Simulation summary

## Ca₄AsP₁₁ (P1)
GGA-PBEsol results
lowest optical phonon at the zone centre (negative if imaginary): 56.25 cm⁻¹

## cubic double perovskite TaAlSr₂O₆, ε = +2.4% along [001], all other strain components zero
PET-OMat-S (machine-learned potential) results
lowest optical phonon at the zone centre (negative if imaginary): -30.14 cm⁻¹

## Si2N2O (Cmc21), +4.5% biaxial strain in the (001) plane
GGA-PBEsol results
lowest optical phonon at the zone centre (negative if imaginary): 200.3 cm⁻¹
mean lattice thermal conductivity at 300 K: 109.5 W/(m K)
mean lattice thermal conductivity at 300 K with a single isotope of each element: 111.6 W/(m K)

## Sc2Se3 (R-3)
r²SCAN results
lowest optical phonon at the zone centre (negative if imaginary): 97.66 cm⁻¹
mean lattice thermal conductivity at 300 K: 4.308 W/(m K)
lattice thermal conductivity across the c axis at 300 K: 4.749 W/(m K)
lattice thermal conductivity along the c axis at 300 K: 3.424 W/(m K)
mean lattice thermal conductivity at 300 K with a single isotope of each element: 4.367 W/(m K)

## Ba₃B₂Ti₃O₁₂ (P6̄2m)
GGA-PBEsol results
remark: doubtful: two programs disagree under PBEsol
lowest optical phonon at the zone centre (negative if imaginary): -126.0 cm⁻¹

## Li2NbBiO6 (R-3)
r²SCAN results
lowest optical phonon at the zone centre (negative if imaginary): 120.8 cm⁻¹
mean lattice thermal conductivity at 300 K: 5.158 W/(m K)
lattice thermal conductivity across the c axis at 300 K: 4.897 W/(m K)
lattice thermal conductivity along the c axis at 300 K: 5.679 W/(m K)
mean lattice thermal conductivity at 300 K with a single isotope of each element: 5.164 W/(m K)

## SrRaSeTe (R3m)
GGA-PBEsol results
lowest optical phonon at the zone centre (negative if imaginary): 68.03 cm⁻¹
mean electronic relative permittivity: 5.872
long-wavelength refractive index (mean over directions): 2.423
birefringence (extraordinary less ordinary index): 0.012

## Rb₄TeSe (P4/mmm)
GGA-PBEsol results
lowest optical phonon at the zone centre (negative if imaginary): 47.96 cm⁻¹

## Zn₄Mg₂S₃Se₃ (P2/m)
SevenNet-0 (machine-learned potential) results
lowest optical phonon at the zone centre (negative if imaginary): -90.60 cm⁻¹

## ZnMgO₂ (I4₁/amd), -0.8% axial strain in the [001] direction
GGA-PBEsol results
lowest optical phonon at the zone centre (negative if imaginary): 157.8 cm⁻¹
mean lattice thermal conductivity at 300 K: 15.95 W/(m K)
lattice thermal conductivity across the c axis at 300 K: 16.24 W/(m K)
lattice thermal conductivity along the c axis at 300 K: 15.36 W/(m K)
mean lattice thermal conductivity at 300 K with a single isotope of each element: 16.15 W/(m K)

## Ti₂CB (P3̄m1)
SevenNet-0 (machine-learned potential) results
lowest optical phonon at the zone centre (negative if imaginary): 121.8 cm⁻¹

## CoRuSc₄ (I422)
PET-OMat-S (machine-learned potential) results
lowest optical phonon at the zone centre (negative if imaginary): 67.64 cm⁻¹

## anatase HfO₂, at 3 gigapascals
GGA-PBEsol results
lowest optical phonon at the zone centre (negative if imaginary): 116.0 cm⁻¹

## Pd₂ZrSr (P4/mmm), -0.5% biaxial strain parallel to (001)
GGA-PBEsol results
lowest optical phonon at the zone centre (negative if imaginary): 67.16 cm⁻¹

## SnSrBa₂O (P4/mmm)
vdW-DF-cx results
lowest optical phonon at the zone centre (negative if imaginary): 51.75 cm⁻¹

## Ga2Se2Te (I41md), +4.5% biaxial strain in the (100) plane
GGA-PBEsol results
lowest optical phonon at the zone centre (negative if imaginary): 30.68 cm⁻¹

## KSr2O6I (R-3), -0.75% biaxial strain in the (11-20) plane
r²SCAN results
lowest optical phonon at the zone centre (negative if imaginary): 88.16 cm⁻¹
mean electronic relative permittivity: 3.089
long-wavelength refractive index (mean over directions): 1.758

## GaPd₂Zr (Fm3̄m)
GGA-PBEsol results
lowest optical phonon at the zone centre (negative if imaginary): 76.14 cm⁻¹

## Mo₂Nb₃TaC₃ (P3m1)
GGA-PBEsol results
lowest optical phonon at the zone centre (negative if imaginary): 64.57 cm⁻¹
resistivity from phonons at 300 K (in the basal plane): 22.64 μΩ cm
resistivity from phonons at 300 K (along c): 22.66 μΩ cm
electron-phonon coupling constant λ: 0.332
electrons' mean free path at 300 K: 7.367 nm

## Cu₂AgIr (P4/mmm), at 2.5 gigapascals
LDA results
lowest optical phonon at the zone centre (negative if imaginary): 102.6 cm⁻¹

## Hg₂Mn₂MgTe₅ (Imm2), keeping the MgCd₂Hg₂Te₅ lattice
r²SCAN results
lowest optical phonon at the zone centre (negative if imaginary): 21.49 cm⁻¹

## V2Sn (I4/mmm)
GGA-PBEsol results
lowest optical phonon at the zone centre (negative if imaginary): 180.2 cm⁻¹

## Zn₃Cd₃MgSe₇ (R3m)
PET-OMat-S (machine-learned potential) results
lowest optical phonon at the zone centre (negative if imaginary): 21.70 cm⁻¹
mean lattice thermal conductivity at 300 K: 4.555 W/(m K)
lattice thermal conductivity across the c axis at 300 K: 4.756 W/(m K)
lattice thermal conductivity along the c axis at 300 K: 4.154 W/(m K)
mean lattice thermal conductivity at 300 K with a single isotope of each element: 4.666 W/(m K)

## Sn₂Au (R3̄m), shear strain of +2.25% between the [112̄0] and [0001] directions
SOGGA results
lowest optical phonon at the zone centre (negative if imaginary): 102.9 cm⁻¹